Calculated properties

| formula | symmetry | case | method | remark | result |
|---|---|---|---|---|---|
| Na3OI | Pm-3m | - | PBE | - | hole mass (harmonic mean over directions) 1.273 m_e |
| ordered Zr0.5Ti0.5S2 | P4/nbm | - | PBEsol | doubtful: the gap is so narrow that the bands may be inverted | hole mass (harmonic mean over directions) 1.165 m_e |
| WMoS4 | - | sheet, +0.5% biaxial strain in its plane | GLLB-SC | - | hole mass (harmonic mean over directions) 2.005 m_e |
| ordered Ge0.5Si0.5O2 | P63 | -1.5% biaxial strain in the (0001) plane, other dimensions held | PBE | - | hole mass (harmonic mean over directions) 2.147 m_e; energy relative to the unstrained cell 2.144 meV/atom; mean in-plane stress, positive in tension -1.263 GPa |
| GeSb2Te4 | - | sheet | PBEsol | - | hole mass (harmonic mean over directions) 0.218 m_e |
| Mg3PbO4 | I4mm | - | LDA | - | hole mass (harmonic mean over directions) 1.373 m_e |
| calcite CaCO3 | - | +1.5% shear strain between [1-100] and [0001] | PBE | doubtful | hole mass (harmonic mean over directions) 2.643 m_e |
| Rb3TaNb2O9 | Cm | on the lattice of K3TaNb2O9 | PBEsol | doubtful | hole mass (harmonic mean over directions) 1.433 m_e |
| InAlN2 | Cm | +3.6% uniaxial strain along [010], other dimensions held | r²SCAN | - | hole mass (harmonic mean over directions) 0.486 m_e; energy relative to the unstrained cell 14.07 meV/atom; uniaxial stress, positive in tension 9.682 GPa |
| Lu2YAl3O9 | Cmmm | - | PBE | - | hole mass (harmonic mean over directions) 0.756 m_e |
| CdZn3S4 | P3m1 | +4.5% shear strain between [0001] and [11-20] | revPBE+D3(BJ) | - | hole mass (harmonic mean over directions) 0.601 m_e |
| HfGeSi2O8 | Pmmm | at 20 GPa | PBEsol | - | hole mass (harmonic mean over directions) 1.584 m_e |
| InAl5P6 | Pmm2 | - | PBEsol | - | hole mass (harmonic mean over directions) 0.446 m_e; shear modulus (Hill average) 43.13 GPa; Young's modulus (Hill average) 110.4 GPa; Poisson's ratio (Hill average) 0.279; Vickers hardness (empirical estimate) 6.513 GPa |
| Cs2LiInBr6 | P4/mmm | - | PBEsol | - | hole mass (harmonic mean over directions) 1.299 m_e |
| AsI3 | R-3 | +1.6% uniaxial strain along [1-100], other dimensions held | r2SCAN+D3(BJ) | - | hole mass (harmonic mean over directions) 1.494 m_e; energy relative to the unstrained cell 0.630 meV/atom; uniaxial stress, positive in tension 0.340 GPa |
| ordered Ba0.5Sr0.5HfO3 | P4/mmm | +6.75% shear strain between [001] and [110] | LDA | - | hole mass (harmonic mean over directions) 1.284 m_e |
| β-tridymite SiO2 | - | +1.5% shear strain between [0001] and [1-100] | PBE | doubtful | hole mass (harmonic mean over directions) 1.502 m_e |
| SnGeO4 | Pnc2 | - | vdW-DF-cx | doubtful | hole mass (harmonic mean over directions) 2.093 m_e |
| Ge3CO8 | C2 | - | RPBE | - | hole mass (harmonic mean over directions) 3.073 m_e |
| YScInN3 | P3m1 | - | vdW-DF2 | doubtful | hole mass (harmonic mean over directions) 0.466 m_e |
| YGaAl2N4 | P-42m | - | LDA | - | hole mass (harmonic mean over directions) 1.627 m_e |
| TiSiC2 | P63mc | +1.6% biaxial strain in the (11-20) plane | SCAN | - | hole mass (harmonic mean over directions) 1.449 m_e; energy relative to the unstrained cell 7.595 meV/atom; mean in-plane stress, positive in tension 6.209 GPa |
| ordered Mg0.2Cd0.6Zn0.2Te | Cm | +1% biaxial strain in the (001) plane | PBEsol | - | hole mass (harmonic mean over directions) 0.204 m_e; energy relative to the unstrained cell 0.974 meV/atom; mean in-plane stress, positive in tension 0.530 GPa |
| Y2AlN3 | C2/m | - | PW91 | - | hole mass (harmonic mean over directions) 0.352 m_e |